Calculated properties

SrMg6Cd2 [P4/mmm, No. 123] by r2SCAN meta-GGA → product of λ and the phonons' mean square energy in r2SCAN 100 meV², logarithmic mean energy of the phonons that couple in r2SCAN 12.6 meV, thermodynamic critical field at 0 K 0 mT
CaH [P4/nmm, No. 129] by r2SCAN meta-GGA → product of λ and the phonons' mean square energy in r2SCAN 702 meV², logarithmic mean energy of the phonons that couple in r2SCAN 29.2 meV
TaGa3 [I4/mmm, No. 139] by r2SCAN meta-GGA → product of λ and the phonons' mean square energy in r2SCAN 49 meV², logarithmic mean energy of the phonons that couple 15.7 meV